Relaxed structures from a DFT study of these cases:
- H2 adsorbed on β-Si3N4(0001) with 6.0 OH and 6.0 NH per nm², carrying the product of O-H* + RuCpEt(CO)2 → O-Ru(C5H5)(CO)2* + C2H6
- the reaction Ru(C5H5)(CO)2* + H2 → RuH(C5H5)(CO)2* + H* (with that H on an atom that held the fragment) on β-Si3N4(0001) with 6.0 OH and 6.0 NH per nm², carrying the product of O-H* + RuCpEt(CO)2 → O-Ru(C5H5)(CO)2* + C2H6
- the reaction Ru(C5H5)(CO)2* + H2 → RuH(CO)2* + CpH on β-Si3N4(0001) with 6.0 OH and 6.0 NH per nm², carrying the product of O-H* + RuCpEt(CO)2 → O-Ru(C5H5)(CO)2* + C2H6

They can include metastable forms and reference structures, such as a clean host or a free molecule. Learned potentials proposed many of the starting structures, and made any amorphous part.

A slab (C2H36N60O11RuSi45), relaxed in r2SCAN+rVV10 with the first 60 atoms held:
155
Lattice="13.1581 0 0 -6.5791 11.3953 0 0 0 27.5" pbc="T T F"
H 10.907 0.976 6
H 6.859 1.361 6
H 1.971 1.461 6
H 4.328 4.775 6
H 0.28 5.159 6
H 8.55 5.26 6
H -2.251 8.573 6
H 6.859 8.958 6
H 1.971 9.058 6
H 4.546 1.866 6.36
H -0.657 2.727 6.36
H 9.268 3.005 6.359
H -2.033 5.664 6.36
H 5.922 6.525 6.36
H 2.69 6.803 6.359
H 4.546 9.463 6.36
H -0.657 10.323 6.36
H -3.89 10.602 6.359
N 8.772 0 7.197
Si 10.487 0.212 7.197
Si 7.731 1.378 7.197
Si 1.52 2.207 7.197
N -0.203 2.392 7.197
N 4.609 2.426 7.197
N 8.752 2.779 7.197
N 2.193 3.798 7.197
Si 3.908 4.011 7.197
Si 1.152 5.177 7.197
Si 8.099 6.006 7.197
N -1.97 6.225 7.197
N 6.376 6.19 7.197
N 2.173 6.577 7.197
N -4.386 7.597 7.197
Si -2.672 7.809 7.197
Si 7.731 8.975 7.197
Si 1.52 9.804 7.197
N -0.203 9.989 7.197
N 4.609 10.023 7.197
N -4.406 10.375 7.197
N 4.386 0 8.649
N 10.985 1.02 8.649
N 1.97 1.372 8.649
N 6.782 1.406 8.649
Si 5.059 1.591 8.649
Si -1.152 2.42 8.649
Si 9.251 3.586 8.649
N -2.193 3.798 8.649
N 4.406 4.818 8.649
N 0.203 5.205 8.649
N 8.549 5.171 8.649
Si -1.52 5.39 8.649
Si 5.427 6.218 8.649
Si 2.672 7.384 8.649
N 4.386 7.597 8.649
N -2.173 8.617 8.649
N 1.97 8.969 8.649
N 6.782 9.003 8.649
Si 5.059 9.188 8.649
Si -1.152 10.017 8.649
Si -3.908 11.183 8.649
Si 10.488 0.197 10.096
Si 7.741 1.388 10.095
Si 1.508 2.215 10.098
N -0.218 2.389 10.098
N 4.618 2.414 10.1
N 8.761 2.792 10.097
N 2.194 3.803 10.118
Si 3.914 3.999 10.099
Si 1.16 5.191 10.099
Si 8.083 6.008 10.1
N -1.968 6.203 10.098
N 6.356 6.2 10.103
N 2.19 6.589 10.1
N -4.386 7.598 10.128
Si -2.662 7.793 10.101
Si 7.739 8.987 10.101
Si 1.502 9.804 10.096
N -0.222 9.987 10.101
N 4.619 10.004 10.108
N -4.401 10.393 10.093
N 2.191 11.392 10.106
N 10.982 0.99 11.544
N 6.806 1.43 11.547
N 0.218 5.225 11.548
N 1.944 8.971 11.546
Si -3.892 11.215 11.538
N 4.403 0.006 11.64
N 1.972 1.395 11.557
Si 5.09 1.59 11.56
Si -1.174 2.395 11.555
Si 9.239 3.601 11.562
N 10.957 3.789 11.645
N 4.416 4.794 11.553
N 8.512 5.173 11.554
Si -1.503 5.371 11.557
Si 5.41 6.209 11.565
Si 2.66 7.401 11.566
N -2.156 8.581 11.555
N 6.801 9.013 11.569
Si 5.079 9.192 11.579
Si -1.163 9.996 11.569
N 4.383 7.604 11.677
N -0.161 2.417 12.923
N -4.354 10.313 12.89
Si 10.47 0.236 13.024
Si 7.738 1.352 13.011
Si 1.512 2.232 13.002
N 4.574 2.443 12.966
N 8.755 2.735 12.971
Si 3.892 4.015 13.019
Si 1.139 5.15 13.022
Si 8.114 6.012 13.023
N -2.029 6.218 12.953
N 6.41 6.228 12.971
N 2.173 6.523 12.965
Si -2.677 7.802 13.022
Si 7.783 8.976 12.998
Si 1.53 9.811 13.011
N -0.173 10 12.978
N 4.614 10.056 13.013
N 2.193 11.383 13.097
N 2.197 3.795 13.151
N 8.772 7.592 13.172
H 9.528 2.637 13.63
H -2.466 5.596 13.632
H 2.934 6.443 13.637
H 4.206 1.813 13.675
H -0.579 2.866 13.731
H 6.073 6.898 13.658
H 4.104 9.44 13.651
H -3.744 10.445 13.691
H -0.493 10.681 13.67
H 8.449 4.222 14.236
H 6.097 9.695 14.199
O 10.815 1.152 14.311
O 6.793 1.289 14.336
O 4.352 4.875 14.33
O 0.182 5.131 14.338
H 5.278 5.154 14.272
O 8.614 5.175 14.33
H -0.545 5.769 14.28
H 1.867 8.046 14.266
H -1.296 8.946 14.303
O 2.08 8.991 14.312
O 1.983 1.38 14.367
H 6.097 1.956 14.366
O -2.193 8.585 14.356
O 6.889 9.143 14.403
H 11.718 1.114 14.691
C 1.206 0.625 15.169
O 0.014 0.868 15.376
C -3.173 10.678 15.94
O -2.062 11.014 15.859
Ru -4.923 10.407 16.023
H -4.692 11.186 17.358

A slab (C2H36N60O11RuSi45), relaxed in r2SCAN+rVV10 with the first 60 atoms held:
155
Lattice="13.1581 0 0 -6.5791 11.3953 0 0 0 27.5" pbc="T T F"
H 10.907 0.976 6
H 6.859 1.361 6
H 1.971 1.461 6
H 4.328 4.775 6
H 0.28 5.159 6
H 8.55 5.26 6
H -2.251 8.573 6
H 6.859 8.958 6
H 1.971 9.058 6
H 4.546 1.866 6.36
H -0.657 2.727 6.36
H 9.268 3.005 6.359
H -2.033 5.664 6.36
H 5.922 6.525 6.36
H 2.69 6.803 6.359
H 4.546 9.463 6.36
H -0.657 10.323 6.36
H -3.89 10.602 6.359
N 8.772 0 7.197
Si 10.487 0.212 7.197
Si 7.731 1.378 7.197
Si 1.52 2.207 7.197
N -0.203 2.392 7.197
N 4.609 2.426 7.197
N 8.752 2.779 7.197
N 2.193 3.798 7.197
Si 3.908 4.011 7.197
Si 1.152 5.177 7.197
Si 8.099 6.006 7.197
N -1.97 6.225 7.197
N 6.376 6.19 7.197
N 2.173 6.577 7.197
N -4.386 7.597 7.197
Si -2.672 7.809 7.197
Si 7.731 8.975 7.197
Si 1.52 9.804 7.197
N -0.203 9.989 7.197
N 4.609 10.023 7.197
N -4.406 10.375 7.197
N 4.386 0 8.649
N 10.985 1.02 8.649
N 1.97 1.372 8.649
N 6.782 1.406 8.649
Si 5.059 1.591 8.649
Si -1.152 2.42 8.649
Si 9.251 3.586 8.649
N -2.193 3.798 8.649
N 4.406 4.818 8.649
N 0.203 5.205 8.649
N 8.549 5.171 8.649
Si -1.52 5.39 8.649
Si 5.427 6.218 8.649
Si 2.672 7.384 8.649
N 4.386 7.597 8.649
N -2.173 8.617 8.649
N 1.97 8.969 8.649
N 6.782 9.003 8.649
Si 5.059 9.188 8.649
Si -1.152 10.017 8.649
Si -3.908 11.183 8.649
Si 10.487 0.2 10.1
Si 7.739 1.389 10.096
Si 1.506 2.211 10.101
N -0.219 2.39 10.097
N 4.616 2.409 10.102
N 8.759 2.791 10.097
N 2.194 3.799 10.115
Si 3.914 3.997 10.099
Si 1.161 5.189 10.099
Si 8.083 6.008 10.1
N -1.97 6.203 10.099
N 6.358 6.203 10.101
N 2.191 6.587 10.098
N -4.385 7.6 10.129
Si -2.66 7.792 10.099
Si 7.743 8.991 10.092
Si 1.505 9.806 10.096
N -0.221 9.988 10.1
N 4.615 10.006 10.105
N -4.395 10.395 10.101
N 2.19 11.393 10.106
N 10.983 0.991 11.55
N 6.803 1.425 11.548
N 4.422 4.794 11.549
N 0.219 5.23 11.545
N 1.948 8.972 11.543
N 1.961 1.389 11.56
Si 5.087 1.59 11.567
Si -1.171 2.397 11.558
Si 9.239 3.599 11.563
N 10.955 3.789 11.643
N 8.515 5.172 11.552
Si -1.5 5.368 11.558
Si 5.412 6.206 11.564
Si 2.662 7.4 11.564
N -2.153 8.579 11.555
N 6.799 9.027 11.551
Si 5.072 9.19 11.571
Si -1.159 9.996 11.567
Si -3.901 11.22 11.557
N 4.398 0 11.656
N 4.386 7.602 11.671
N -0.16 2.422 12.92
N -4.326 10.286 12.937
Si 10.48 0.234 13.034
Si 7.739 1.349 13.012
Si 1.514 2.243 13.012
N 4.573 2.447 12.97
N 8.753 2.734 12.973
Si 3.893 4.02 13.015
Si 1.141 5.155 13.02
Si 8.115 6.002 13.024
N -2.017 6.215 12.961
N 6.417 6.232 12.964
N 2.172 6.532 12.964
Si -2.668 7.79 13.016
Si 7.772 8.945 12.968
Si 1.539 9.811 13.009
N -0.167 10.001 12.977
N 4.608 10.046 13.011
N 2.2 3.809 13.12
N 2.2 11.384 13.099
N -4.377 7.583 13.169
H -3.494 10.195 13.531
H 9.523 2.643 13.637
H -2.444 5.592 13.644
H 2.932 6.448 13.638
H 4.083 9.432 13.638
H -0.469 10.708 13.649
H 4.176 1.824 13.672
H 6.067 6.871 13.673
H -0.589 2.804 13.756
H 6.02 9.636 14.134
O 10.838 1.133 14.328
O 6.786 1.265 14.331
H 8.446 4.225 14.262
O 4.336 4.883 14.329
O 0.2 5.131 14.345
H 5.272 5.122 14.33
O 8.619 5.177 14.334
H -0.516 5.779 14.32
H 1.878 8.047 14.268
O -2.205 8.626 14.337
H -1.295 8.96 14.281
O 2.087 8.993 14.311
O 6.829 9.103 14.336
O 1.987 1.425 14.358
H 6.088 1.93 14.378
H 11.715 1.09 14.768
C 1.15 0.634 15.157
O 0.062 1.071 15.481
Ru -4.721 10.284 15.466
C -3.214 11.033 16.097
O 4.352 0.145 16.432
H -5.208 10.177 16.951
